Q: What does r2SCAN give for Na3CaCO7P in P21/m, No. 11?
A: The r2SCAN gap without SOC is 5.01 eV.

Task: estimate the r2SCAN result for AlLaSrS4 in P21/m, No. 11.
Answer: first-neighbor distance r(Al–S) 2.22 Å, first-neighbor distance r(La–S) 2.89 Å and first-neighbor distance r(Sr–S) 2.96 Å

Task: estimate the r2SCAN result for IrNi4Hf in F-43m, No. 216.
Answer: net magnetization 0.27 μB/atom

Q: What does r²SCAN+U+rVV10 give for MnRbBr2F in P4/mmm, No. 123?
A: The energy offset ΔE to the next same-spin valence band is 0.06 eV.

Task: estimate the r2SCAN result for SnLi2SiS4 in Cm, No. 8.
Answer: b-axis hole effective mass 0.27 m_e, effective mass of holes at 5° to the bc-plane normal 0.69 m_e and effective mass of holes at 5° to the c-axis 5.9 m_e

Task: estimate the HSE06 result for Ga2InCoO6 in C2/c, No. 15.
Answer: calculated min. direct gap 3.19 eV

Task: estimate the r2SCAN result for Sc8MnGa2 in Immm.
Answer: worst-axis ρ0λ 110 ×10⁻¹⁶ Ω m²

Q: What does r²SCAN+U give for blödite-type Na2Fe(SO4)2·4H2O?
A: The bulk modulus K is 37 GPa.